{"formula": "Ba4Zn3Ga", "sg": "Pmm2", "xc": "G0W0@r2SCAN", "hot-electron lifetime at 2 eV (G0W0) [fs]": 3.0, "mean free path for inelastic scattering of 2 eV electrons at the G0W0 level [nm]": 1.0, "mean free path for inelastic scattering of 5 eV electrons at the G0W0 level [nm]": 0.41, "hot-hole lifetime at 2 eV (G0W0) [fs]": 1.7, "hole IMFP at 2 eV (G0W0) [nm]": 0.5}
{"formula": "AlB", "sg": "R3m", "xc": "G0W0@r2SCAN", "hot-electron lifetime at 2 eV (G0W0) [fs]": 10.2, "mean free path for inelastic scattering of 2 eV electrons at the G0W0 level [nm]": 13.4, "mean free path for inelastic scattering of 5 eV electrons at the G0W0 level [nm]": 2.8, "hot-hole lifetime at 2 eV (G0W0) [fs]": 12.5, "hole IMFP at 2 eV (G0W0) [nm]": 13.2}
{"formula": "orthorhombic LaFe₂Al₁₀", "sg": "No. 63", "xc": "G0W0@r2SCAN", "hot-electron lifetime at 2 eV (G0W0) [fs]": 9.9, "mean free path for inelastic scattering of 2 eV electrons at the G0W0 level [nm]": 3.2, "mean free path for inelastic scattering of 5 eV electrons at the G0W0 level [nm]": 0.8, "hot-hole lifetime at 2 eV (G0W0) [fs]": 5.1, "hole IMFP at 2 eV (G0W0) [nm]": 0.89}
{"formula": "Pd4Pt5", "sg": "I4/mmm", "xc": "G0W0@r2SCAN", "hot-electron lifetime at 2 eV (G0W0) [fs]": 6.0, "mean free path for inelastic scattering of 2 eV electrons at the G0W0 level [nm]": 7.7, "mean free path for inelastic scattering of 5 eV electrons at the G0W0 level [nm]": 3.02, "hot-hole lifetime at 2 eV (G0W0) [fs]": 2.1, "hole IMFP at 2 eV (G0W0) [nm]": 1.0}
{"formula": "PdCd2In", "sg": "P63/mmc", "xc": "G0W0@r2SCAN", "hot-electron lifetime at 2 eV (G0W0) [fs]": 15.2, "mean free path for inelastic scattering of 2 eV electrons at the G0W0 level [nm]": 14.7, "mean free path for inelastic scattering of 5 eV electrons at the G0W0 level [nm]": 3.18, "hot-hole lifetime at 2 eV (G0W0) [fs]": 12.9, "hole IMFP at 2 eV (G0W0) [nm]": 8.3}
{"formula": "Hf3NbC4", "sg": "Pm-3m", "xc": "G0W0@r2SCAN", "hot-electron lifetime at 2 eV (G0W0) [fs]": 7.7, "mean free path for inelastic scattering of 2 eV electrons at the G0W0 level [nm]": 4.5, "mean free path for inelastic scattering of 5 eV electrons at the G0W0 level [nm]": 1.4, "hot-hole lifetime at 2 eV (G0W0) [fs]": 17.3, "hole IMFP at 2 eV (G0W0) [nm]": 13.1}
{"formula": "ZrSi2", "sg": "Cmcm", "xc": "G0W0@r2SCAN", "hot-electron lifetime at 2 eV (G0W0) [fs]": 14.2, "mean free path for inelastic scattering of 2 eV electrons at the G0W0 level [nm]": 7.5, "mean free path for inelastic scattering of 5 eV electrons at the G0W0 level [nm]": 1.4, "hot-hole lifetime at 2 eV (G0W0) [fs]": 17.8, "hole IMFP at 2 eV (G0W0) [nm]": 8.0}
{"formula": "tetragonal Mg₂ZrSn", "sg": "No. 123", "xc": "G0W0@r2SCAN", "hot-electron lifetime at 2 eV (G0W0) [fs]": 5.04, "mean free path for inelastic scattering of 2 eV electrons at the G0W0 level [nm]": 2.0, "mean free path for inelastic scattering of 5 eV electrons at the G0W0 level [nm]": 0.9, "hot-hole lifetime at 2 eV (G0W0) [fs]": 6.5, "hole IMFP at 2 eV (G0W0) [nm]": 3.1}
{"formula": "tetragonal Pd₄Cu", "sg": "No. 139", "xc": "G0W0@r2SCAN", "hot-electron lifetime at 2 eV (G0W0) [fs]": 7.4, "mean free path for inelastic scattering of 2 eV electrons at the G0W0 level [nm]": 8.6, "mean free path for inelastic scattering of 5 eV electrons at the G0W0 level [nm]": 2.78, "hot-hole lifetime at 2 eV (G0W0) [fs]": 1.7, "hole IMFP at 2 eV (G0W0) [nm]": 0.5}
{"formula": "rhombohedral Sc₂AsS", "sg": "No. 166", "xc": "G0W0@r2SCAN", "hot-electron lifetime at 2 eV (G0W0) [fs]": 2.84, "mean free path for inelastic scattering of 2 eV electrons at the G0W0 level [nm]": 0.7, "mean free path for inelastic scattering of 5 eV electrons at the G0W0 level [nm]": 0.6, "hot-hole lifetime at 2 eV (G0W0) [fs]": 17.2, "hole IMFP at 2 eV (G0W0) [nm]": 6.6}
{"formula": "cubic CsRh₄Sb₁₂", "sg": "No. 204", "xc": "G0W0@r2SCAN", "hot-electron lifetime at 2 eV (G0W0) [fs]": 8.8, "mean free path for inelastic scattering of 2 eV electrons at the G0W0 level [nm]": 3.6, "mean free path for inelastic scattering of 5 eV electrons at the G0W0 level [nm]": 1.3, "hot-hole lifetime at 2 eV (G0W0) [fs]": 14.3, "hole IMFP at 2 eV (G0W0) [nm]": 3.4}
{"formula": "cubic Ti₄Ta₃Ni", "sg": "No. 229", "xc": "G0W0@r2SCAN", "hot-electron lifetime at 2 eV (G0W0) [fs]": 3.8, "mean free path for inelastic scattering of 2 eV electrons at the G0W0 level [nm]": 1.1, "mean free path for inelastic scattering of 5 eV electrons at the G0W0 level [nm]": 0.4, "hot-hole lifetime at 2 eV (G0W0) [fs]": 3.9, "hole IMFP at 2 eV (G0W0) [nm]": 0.7}
{"formula": "hexagonal Ti₃Ge", "sg": "No. 194", "case": "start: r²SCAN", "xc": "G0W0@r2SCAN", "hot-electron lifetime at 2 eV (G0W0) [fs]": 3.4, "mean free path for inelastic scattering of 2 eV electrons at the G0W0 level [nm]": 0.8, "hot-hole lifetime at 2 eV (G0W0) [fs]": 3.2, "hole IMFP at 2 eV (G0W0) [nm]": 0.8, "mean free path for inelastic scattering of 5 eV electrons at the G0W0 level [nm]": 0.3}
{"formula": "W3Mo", "sg": "Fm-3m", "xc": "G0W0@r2SCAN", "hot-electron lifetime at 2 eV (G0W0) [fs]": 14.8, "mean free path for inelastic scattering of 2 eV electrons at the G0W0 level [nm]": 8.7, "mean free path for inelastic scattering of 5 eV electrons at the G0W0 level [nm]": 1.9, "hot-hole lifetime at 2 eV (G0W0) [fs]": 17.2, "hole IMFP at 2 eV (G0W0) [nm]": 9.5}
{"formula": "monoclinic Ru₃Ir₇", "sg": "No. 12", "xc": "G0W0@r2SCAN", "hot-electron lifetime at 2 eV (G0W0) [fs]": 4.2, "mean free path for inelastic scattering of 2 eV electrons at the G0W0 level [nm]": 3.7, "mean free path for inelastic scattering of 5 eV electrons at the G0W0 level [nm]": 2.1, "hot-hole lifetime at 2 eV (G0W0) [fs]": 5.1, "hole IMFP at 2 eV (G0W0) [nm]": 3.0}
{"formula": "orthorhombic YSc₂Sb", "sg": "No. 63", "xc": "G0W0@r2SCAN", "hot-electron lifetime at 2 eV (G0W0) [fs]": 3.3, "mean free path for inelastic scattering of 2 eV electrons at the G0W0 level [nm]": 0.7, "mean free path for inelastic scattering of 5 eV electrons at the G0W0 level [nm]": 0.2, "hot-hole lifetime at 2 eV (G0W0) [fs]": 3.1, "hole IMFP at 2 eV (G0W0) [nm]": 0.6}
{"formula": "orthorhombic Ti₂AlSi₃", "sg": "No. 38", "xc": "G0W0@r2SCAN", "hot-electron lifetime at 2 eV (G0W0) [fs]": 9.2, "mean free path for inelastic scattering of 2 eV electrons at the G0W0 level [nm]": 2.3, "mean free path for inelastic scattering of 5 eV electrons at the G0W0 level [nm]": 0.88, "hot-hole lifetime at 2 eV (G0W0) [fs]": 8.6, "hole IMFP at 2 eV (G0W0) [nm]": 4.2}
{"formula": "ZrIr", "sg": "Cmcm", "xc": "G0W0@r2SCAN", "hot-electron lifetime at 2 eV (G0W0) [fs]": 9.8, "mean free path for inelastic scattering of 2 eV electrons at the G0W0 level [nm]": 2.9, "mean free path for inelastic scattering of 5 eV electrons at the G0W0 level [nm]": 0.7, "hot-hole lifetime at 2 eV (G0W0) [fs]": 10.1, "hole IMFP at 2 eV (G0W0) [nm]": 3.1}
{"formula": "trigonal SnTe₂", "sg": "No. 164", "xc": "G0W0@r2SCAN", "hot-electron lifetime at 2 eV (G0W0) [fs]": 13.5, "mean free path for inelastic scattering of 2 eV electrons at the G0W0 level [nm]": 7.4, "mean free path for inelastic scattering of 5 eV electrons at the G0W0 level [nm]": 2.4, "hot-hole lifetime at 2 eV (G0W0) [fs]": 4.3, "hole IMFP at 2 eV (G0W0) [nm]": 4.3}
{"formula": "tetragonal SrAg₂Bi₂", "sg": "No. 129", "xc": "G0W0@r2SCAN", "hot-electron lifetime at 2 eV (G0W0) [fs]": 18.6, "mean free path for inelastic scattering of 2 eV electrons at the G0W0 level [nm]": 8.7, "mean free path for inelastic scattering of 5 eV electrons at the G0W0 level [nm]": 1.3, "hot-hole lifetime at 2 eV (G0W0) [fs]": 6.4, "hole IMFP at 2 eV (G0W0) [nm]": 3.4}
{"formula": "Zr5Ge4", "sg": "P41212", "xc": "G0W0@r2SCAN", "hot-electron lifetime at 2 eV (G0W0) [fs]": 8.8, "mean free path for inelastic scattering of 2 eV electrons at the G0W0 level [nm]": 1.9, "mean free path for inelastic scattering of 5 eV electrons at the G0W0 level [nm]": 0.2, "hot-hole lifetime at 2 eV (G0W0) [fs]": 7.7, "hole IMFP at 2 eV (G0W0) [nm]": 0.8}
{"formula": "monoclinic Nb₄Ru", "sg": "No. 12", "xc": "G0W0@r2SCAN", "hot-electron lifetime at 2 eV (G0W0) [fs]": 8.3, "mean free path for inelastic scattering of 2 eV electrons at the G0W0 level [nm]": 3.19, "mean free path for inelastic scattering of 5 eV electrons at the G0W0 level [nm]": 0.8, "hot-hole lifetime at 2 eV (G0W0) [fs]": 5.4, "hole IMFP at 2 eV (G0W0) [nm]": 1.5}
{"formula": "triclinic NaSr₂Au₄", "sg": "No. 2", "case": "start: r²SCAN", "xc": "G0W0@r2SCAN", "hot-electron lifetime at 2 eV (G0W0) [fs]": 4.9, "mean free path for inelastic scattering of 2 eV electrons at the G0W0 level [nm]": 1.77, "hot-hole lifetime at 2 eV (G0W0) [fs]": 7.4, "hole IMFP at 2 eV (G0W0) [nm]": 2.8, "mean free path for inelastic scattering of 5 eV electrons at the G0W0 level [nm]": 0.5}
{"formula": "tetragonal Ti₂Si", "sg": "No. 140", "xc": "G0W0@r2SCAN", "hot-electron lifetime at 2 eV (G0W0) [fs]": 5.1, "mean free path for inelastic scattering of 2 eV electrons at the G0W0 level [nm]": 1.34, "mean free path for inelastic scattering of 5 eV electrons at the G0W0 level [nm]": 0.4, "hot-hole lifetime at 2 eV (G0W0) [fs]": 3.7, "hole IMFP at 2 eV (G0W0) [nm]": 1.3}